Calculated properties

1. bixbyite In2O3 in Ia-3, N on O's site next to Zn on In's site, charge +1, spin 1/2, on the In site with 6 O at a mean 2.19 Å, about C1 symmetry, nucleus: O with 1 Zn at 2.02 Å and 3 In at 2.13 to 2.24 Å, 3.16 Å from the atom with the most spin: HSE06 ¹⁷O isotropic hyperfine coupling constant -9.56 MHz, ¹⁷O anisotropic hfi parameter (A∥ − a)/2 -3.63 MHz, electric quadrupole interaction constant eQV_zz/h of O-17 -2.12 MHz, electric field gradient asymmetry parameter 0.53, net spin within the atom's Voronoi cell 0.020 electrons, s-projected spin magnetization within the atom's PAW sphere 0.001 electrons
2. surface reaction CH3CCHC(CH3)O_ads → CH3C(O)CHCCH2_ads + H_ads on RuAl(110), Al/Ru termination: harmonic transition-state theory on optB88-vdW//rev-vdW-DF2 (remark: the same calculation in rev-vdW-DF2 missed its lab check on barriers) log10 of the rate constant of the forward reaction in s⁻¹ at 200 °C 10.0, log10 of the rate constant of the forward reaction in s⁻¹ at 300 °C 10.5, log10 of the rate constant of the forward reaction in s⁻¹ at 400 °C 10.9, log10 of the reverse rate coefficient in s⁻¹ per surface site at 300 °C, for unit coverages of the reacting species 7.5
3. Si(100)-(2×1):Cl with Cl–Si–Si–Cl dimers, P atom (in C4H11O3P; bonded to 3 O and C) of reacted BuPO3H2 (bonded to the surface, from which Cl came loose), coverage = 0.42/nm2: r2SCAN+rVV10 (remark: other products may be lower) minimum bond distance r_min(P–O) 1.55 Å, longest P-O bond distance 1.56 Å, interatomic distance between bonded P and C atoms 1.77 Å, vertical position with respect to the top non-H surface atom prior to adsorption 1.0 Å
4. ordered AlSb0.5As0.5 in #115, interstitial nitrogen atom, ordered compound, μ_i set to the pure elements: HSE06 (remark: a lower state may be missing; not checked against measurements) formation energy with the Fermi level at midgap 1.40 eV, lowest-formation-energy charge state at midgap 0.00 e, formation energy E_f of the defect with charge +1 for a Fermi level at the top of the valence band 1.05 eV, formation energy E_f of the defect with charge 0 for a Fermi level at the top of the valence band 1.40 eV, formation energy E_f of the defect with charge -2 for a Fermi level at the top of the valence band 3.35 eV, formation energy E_f of the defect with charge -3 for a Fermi level at the top of the valence band 4.33 eV